Computed values

We ran PBEsol (partly with r2SCAN force constants) + T-matrix and Boltzmann transport on a Fe interstitial (Feᵢ) in wurtzite AlN (No. 186) (defect charge +3, spin moment 1 μB, n_def = 1×10²⁰ cm⁻³, scattering by free carriers excluded, direction-averaged) (remark: the same calculation in r2SCAN missed its lab check on dopants that give free carriers; the defect's scattering is probably a little low; leaves out scattering by the defect's spin or reorientation) and found that its 200 K lattice thermal conductivity is 200 W/m·K, its 400 K lattice thermal conductivity is 107 W/m·K and its 600 K lattice thermal conductivity is 76.2 W/m·K.

When Zn-site Ir (Ir_Zn) in ZnInGaO₄ (No. 160) (ordered cell, q = +3, no phonon-electron scattering, n_def = 1e20 cm⁻³, isotropic average) is calculated with HSE06 (partly with r2SCAN force constants) + T-matrix and Boltzmann transport (remark: the same calculation in r2SCAN missed its lab check on dopants that give free carriers; the defect's scattering is probably a little low; the real, disordered material conducts heat much less well), the 200 K lattice thermal conductivity is 25.0 W/m·K, the 400 K lattice thermal conductivity is 12.5 W/m·K and the 600 K lattice thermal conductivity is 8.53 W/m·K.

We ran HSE06 (partly with r2SCAN force constants) + T-matrix and Boltzmann transport on Ge-site W (W_Ge) in rutile GeO₂ (defect charge +1, spin moment 1 μB, n_def = 1×10²⁰ cm⁻³, scattering by free carriers excluded, direction-averaged) (remark: the same calculation in r2SCAN missed its lab check on dopants that give free carriers; the defect's scattering is probably a little low; leaves out scattering by the defect's spin or reorientation) and found that its 200 K lattice thermal conductivity is 62.3 W/m·K, its 400 K lattice thermal conductivity is 29.7 W/m·K and its 600 K lattice thermal conductivity is 19.8 W/m·K.

When an O interstitial (Oᵢ) in AlSb (No. 216) (charge state 0, 1×10²⁰ defects per cm³) is calculated with r2SCAN + T-matrix and Boltzmann transport (remark: this method missed its lab check; rough, as an atom is too loosely held to be harmonic), the 200 K lattice thermal conductivity is 33.8 W/m·K, the 400 K lattice thermal conductivity is 21.1 W/m·K and the 600 K lattice thermal conductivity is 15.2 W/m·K.

We ran r2SCAN + T-matrix and Boltzmann transport on Te on C's site in C (Fd-3m) (charge +1, 1 unpaired electron, no free-carrier scattering, 1e20 defects/cm³) (remark: this method missed its lab check on dopants that give free carriers; leaves out scattering by the defect's spin or reorientation) and found that its 200 K lattice thermal conductivity is 474 W/m·K, its 400 K lattice thermal conductivity is 342 W/m·K and its 600 K lattice thermal conductivity is 327 W/m·K.

When In-site Ti (Ti_In) in w-InN (q = +1, defect density 1×10²⁰ cm⁻³, without phonon-carrier scattering, orientational average) is calculated with r2SCAN + T-matrix and Boltzmann transport (remark: this method missed its lab check on dopants that give free carriers; the defect's scattering is probably a little low), the 200 K lattice thermal conductivity is 102 W/m·K, the 400 K lattice thermal conductivity is 51.2 W/m·K and the 600 K lattice thermal conductivity is 34.5 W/m·K.

We ran HSE06 (partly with r2SCAN force constants) + T-matrix and Boltzmann transport on Ni on Al's site in zinc-blende AlAs (F-43m) (neutral, 3 unpaired electrons, 1e20 defects/cm³) (remark: the same calculation in r2SCAN missed its lab check; leaves out scattering by the defect's spin or reorientation) and found that its 200 K lattice thermal conductivity is 66.3 W/m·K, its 400 K lattice thermal conductivity is 37.2 W/m·K and its 600 K lattice thermal conductivity is 26.2 W/m·K.

When a Ti interstitial (Tiᵢ) in BN (No. 216) (charge state 0, 1×10²⁰ defects per cm³) is calculated with HSE06 (partly with r2SCAN force constants) + T-matrix and Boltzmann transport (remark: the same calculation in r2SCAN missed its lab check; from a small supercell, whose images affect the defect strongly), the 200 K lattice thermal conductivity is 526 W/m·K, the 400 K lattice thermal conductivity is 239 W/m·K and the 600 K lattice thermal conductivity is 202 W/m·K.

When a Fe interstitial (Feᵢ) in β-Si₃N₄ (1×10^20 uncharged defects per cm³, each with 2 unpaired electrons, mean over directions) is calculated with HSE06 (partly with r2SCAN force constants) + T-matrix and Boltzmann transport (remark: the same calculation in r2SCAN missed its lab check; leaves out scattering by the defect's spin or reorientation; may not be converged in the phonon mesh; this method makes the pure crystal's conductivity far too high), the 200 K lattice thermal conductivity is 174 W/m·K, the 400 K lattice thermal conductivity is 91.4 W/m·K and the 600 K lattice thermal conductivity is 61.1 W/m·K.

We ran r2SCAN + T-matrix and Boltzmann transport on a P interstitial (Pᵢ) in cubic GaAs ([defect] = 1×10²⁰ cm⁻³, q = -1, ignoring scattering from mobile carriers) (remark: this method missed its lab check on dopants that give free carriers; the defect's scattering is probably a little low) and found that its 200 K lattice thermal conductivity is 24.5 W/m·K, its 400 K lattice thermal conductivity is 15.2 W/m·K and its 600 K lattice thermal conductivity is 11.1 W/m·K.

We ran PBEsol (partly with r2SCAN force constants) + T-matrix and Boltzmann transport on In-site Co (Co_In) in zinc-blende InAs (charge state -1, 3 unpaired electrons, free-carrier scattering neglected, defect concentration 1 × 10²⁰ cm⁻³) (remark: the same calculation in r2SCAN missed its lab check on dopants that give free carriers; the defect's scattering is probably a little low; leaves out scattering by the defect's spin or reorientation; the host's gap nearly or wholly closes in this functional) and found that its 200 K lattice thermal conductivity is 23.5 W/m·K, its 400 K lattice thermal conductivity is 11.4 W/m·K and its 600 K lattice thermal conductivity is 7.22 W/m·K.

When P-site B (B_P) in zinc-blende AlP (No. 216) (neutral charge state, spin moment 2 μB, defect density 1×10²⁰ cm⁻³) is calculated with r2SCAN + T-matrix and Boltzmann transport (remark: this method missed its lab check; leaves out scattering by the defect's spin or reorientation; rough, as its electronic state depends on the k-points), the 200 K lattice thermal conductivity is 63.1 W/m·K, the 400 K lattice thermal conductivity is 37.6 W/m·K and the 600 K lattice thermal conductivity is 27.1 W/m·K.

We ran r2SCAN + T-matrix and Boltzmann transport on interstitial C in MgO (Fm-3m) (charge +4, no free-carrier scattering, 1e20 defects/cm³) (remark: this method missed its lab check on dopants that give free carriers; the defect's scattering is probably a little low) and found that its 200 K lattice thermal conductivity is 46.1 W/m·K, its 400 K lattice thermal conductivity is 26.1 W/m·K and its 600 K lattice thermal conductivity is 18.4 W/m·K.

When Zn-site Si (Si_Zn) in ZnTe (No. 216) (neutral, off-site Si, vacancy–interstitial-like, defect concentration 1×10²⁰ cm⁻³) is calculated with PBEsol (partly with r2SCAN force constants) + T-matrix and Boltzmann transport (remark: the same calculation in r2SCAN missed its lab check), the 200 K lattice thermal conductivity is 13.5 W/m·K, the 400 K lattice thermal conductivity is 8.21 W/m·K and the 600 K lattice thermal conductivity is 5.74 W/m·K.

When a Pt interstitial (Ptᵢ) in zinc-blende Ge₀.₅Si₀.₅ (ordered approximant, 1×10²⁶ neutral defects/m³) is calculated with r2SCAN + T-matrix and Boltzmann transport (remark: this method missed its lab check; may not be converged in the phonon mesh; the real, disordered material conducts heat much less well; rough, as an atom is too loosely held to be harmonic), the 200 K lattice thermal conductivity is 36.4 W/m·K, the 400 K lattice thermal conductivity is 23.6 W/m·K and the 600 K lattice thermal conductivity is 18.9 W/m·K.

When interstitial F in α-Ga2O3 (R-3c) (charge -1, no free-carrier scattering, 1e20 defects/cm³, averaged over directions) is calculated with HSE06 (partly with r2SCAN force constants) + T-matrix and Boltzmann transport (remark: the same calculation in r2SCAN missed its lab check on dopants that give free carriers; the defect's scattering is probably a little low), the 200 K lattice thermal conductivity is 22.2 W/m·K, the 400 K lattice thermal conductivity is 10.0 W/m·K and the 600 K lattice thermal conductivity is 6.69 W/m·K.